DFT results

Al3PAs2(100) slab in No. 119, 6.0 Å film by HSE06@PBE → IP 5.83 eV
LiZnP (lithium zinc phosphide), (110)-oriented film, about 8 Å thick, with Hg for the outermost Li by PBEsol+D3(BJ) → computed bandgap energy 0.00 eV
GeSiCSn in No. 160, Ga(Ge) (3-fold site), 1 in 8 by PBE → unit-cell edge length a 3.697 Å, lattice parameter c 38.42 Å, average bond length at the dopant site (3 nearest neighbors) 2.352 Å, volumetric strain based on volume per atom -0.421 %
MgZn5O6 in No. 8, Ag(Zn) (site 5 of 5), 1 in 15 by HSE06+D3(BJ)-ATM → computed widest band gap in the vicinity of the Fermi level 1.534 eV, computed E_gap (HOMO-LUMO) 0.718 eV, net spin magnetization integrated over the cell 1 μB, maximum local spin moment 0.358 μB
Sn2Si2Ge3C in No. 8 by PET-MAD-S 1.6 (machine-learned potential) → cell volume per atom 21.5 Å3/atom
AuIn(110) slab in No. 123, 8.0 Å film by PBE → surface energy 0.33 J m⁻²
GaGeTe (gallium germanium telluride), neutral Va(Te) in a sheet, 24-atom cell by HSE03 → computed widest band gap in the vicinity of the Fermi level 0.379 eV, computed E_gap (HOMO-LUMO) 0.379 eV
Ga2AlP3(11-20) slab in No. 156, 3.8 Å film by WC (remark: doubtful: it includes the strain energy of another functional's geometry) → surface energy 0.78 J m⁻²
zinc blende aluminum arsenide by PBE → unit-cell edge length a 5.732 Å, ρ_calc 3.594 g/cc, mean nearest-neighbor separation 2.482 Å, shortest nearest-neighbor distance 2.482 Å; vs lab value: a = 5.661 Å (zincblende, 298 K), density = 3.79 g/cm³ (298 K)
Zr2GeSiO8 in I-4 by PBE → unit-cell edge length a 4.844 Å, lattice parameter c 10.66 Å
InScO3(11-20) slab in No. 161, 5.5 Å film by PBE → CBM depth below vacuum 4.54 eV
BiSbSeTe2(010) slab in No. 8, 6.4 Å film by PBEsol → IP 4.58 eV
V3CN2 in No. 164 by PET-OMat-S (machine-learned potential) → formation energy from the elements -0.84 eV/atom
GaSnTe2 in No. 123 by r2SCAN → DOS within ~0.2 eV of EF 0.478 states/eV per atom, average Fermi velocity 6.623 10⁵ m/s
ordered Ga0.5Al0.5N in No. 26, neutral Va(Al), 32-atom cell by HSE06@PBE → computed widest band gap in the vicinity of the Fermi level 2.306 eV, computed E_gap (HOMO-LUMO) 0.976 eV, net spin magnetization integrated over the cell 3 μB, maximum local spin moment 0.228 μB
RuSeTe(100) slab in No. 31, 7.9 Å film by PBE → surface energy 1.03 J m⁻²